formula & symmetry & method & energy separation between the two highest valence bands [eV] \\
\hline
Cs$_{3}$LaBi$_{2}$O$_{6}$ & P$\bar{3}$m1 & r2SCAN+rVV10 & 0.11 \\
Ho5ErN6 & C2/m & DFT-r2SCAN & 0.00 \\
CsNaCd$_{3}$O$_{4}$ & Cm & DFT-r2SCAN & 0.02 \\
RbBeInCl$_{4}$ & P2$_{1}$/m & r2SCAN+rVV10 & 0.00 \\
Si$_{2}$(CN$_{2}$)N$_{2}$ & Aea2 & DFT-r2SCAN & 0.00 \\
Cs3PtH5 & P4/mbm & DFT-r2SCAN & 0.80 \\
NbOCl$_{3}$ & P$\bar{4}$2$_{1}$m & r2SCAN+rVV10 & 0.00 \\
CsCoC$_{4}$O$_{4}$ & I$\bar{4}$ & DFT-r2SCAN & 0.02 \\
Ba2CaPd3O6 & Fmmm & DFT-r2SCAN & 0.13 \\
HfTcPtAl & F$\bar{4}$3m & DFT-r2SCAN & 0.00 \\
BiSnBS$_{4}$ & P2$_{1}$ & r2SCAN+rVV10 & 0.38 \\
Rb$_{2}$AgPBr$_{6}$ & Fm$\bar{3}$m & r2SCAN+rVV10 & 1.08 \\
Cs6ICl5 & C2/m & r2SCAN+rVV10 & 0.00 \\
Cs$_{2}$CeSnS$_{4}$ & P2/m & r2SCAN+rVV10 & 1.37 \\
C$_{6}$H$_{4}$N$_{6}$ & P2$_{1}$/c & r2SCAN+rVV10 & 0.00 \\
Li$_{3}$SbO$_{4}$ & P2/c & DFT-r2SCAN & 0.00 \\